When the reaction O-H* + (O)2BCl* → (O)3B* + HCl (later ligand exchange; following O-H* + BCl3 → O-BCl2* + HCl and then O-H* + O-BCl2* → (O)2BCl* + HCl; the grafted B is bonded to two O of the surface) on a-SiO2 with 4.1 OH/nm² (1.45 nm² surface cell) is calculated with ωB97M-V//r²SCAN+rVV10 with a CCSD(T) cluster correction (remark: r2SCAN+rVV10 missed its lab check on barriers; may be largely strain; one patch of a glass that a learned potential made), the activation barrier (from the start of the path) is 2.04 eV and the reverse barrier (from the adsorbed products) is 0.73 eV.
When the reaction O-H* + RuCpEt(CO)2 → O-RuEt(CO)2* + CpH (RuCpEt(CO)2 = dicarbonyl(cyclopentadienyl)(ethyl)ruthenium) on β-Si3N4(0001) surface terminated with 6.0 OH nm⁻² and 6.0 NH nm⁻² (1.50 nm² supercell) is calculated with ωB97M-V//r²SCAN+rVV10 (remark: r2SCAN+rVV10 missed its lab check on barriers; the slab has a lower form), the activation barrier (from the adsorbed state) is 1.95 eV and the transition-state energy (relative to the separated reactants) is 1.20 eV.
When the etch step (*Ge)(*Si)SiCl2 + Cl2(g) → (*Si)SiCl3 + *GeCl (Cl2 breaking the Si-Ge back bond; once the site has reacted with 1 Cl2; Ge in place of one of the site's Si neighbours) on Si(100) 2×1 with both atoms of every dimer bearing one Cl (1.18 nm² surface cell) is calculated with HSE06-D3(BJ)//r²SCAN+rVV10 (remark: r2SCAN+rVV10 missed its lab check on barriers; a lower path may exist; includes the strain of a crowded layer), the activation barrier (from the adsorbed state) is 0.59 eV, the transition-state energy (relative to the separated reactants) is 0.40 eV, the reverse barrier is 2.74 eV and the overall barrier (largest rise from any state to a later one) is 0.59 eV.
When the etch step Cl(g) → Cl (on its neighbour Si), with the surface's Ge-Si parted (the first reaction of Cl• near the Ge-Si dimer bond of (*Si)2(*SiCl)GeCl) on Si0.5Ge0.5(100)-(2×1), with one Cl on each dimer atom (at a site where one Si atom starts bonded to Cl at 2.04, Ge at 2.38, Ge at 2.39, Ge at 2.46 Å, 1.22 nm² cell) is calculated with r²SCAN+rVV10 (remark: this method missed its lab check on barriers; another bond may react more easily; no saddle was found; one random arrangement of the alloy; semilocal DFT tends to lower or remove radicals' barriers; the barrier from the intact adsorbed state is unknown), the activation barrier (from the start of the path) is 0.00 eV.
We ran ωB97M-V//r²SCAN+rVV10 on the reaction NH3(g) → NH2* + H* (dissociative adsorption; NH2 goes to the Si atom and H to the C atom) at two bonded surface atoms (bare Si and bare C) on otherwise H-terminated 4H-SiC(11-20) (1.07 nm² surface cell) (remark: r2SCAN+rVV10 missed its lab check on barriers) and found that its activation barrier (from the adsorbed state) is 0.64 eV, its transition-state energy (relative to the separated reactants) is -0.95 eV and its reverse barrier is 2.62 eV.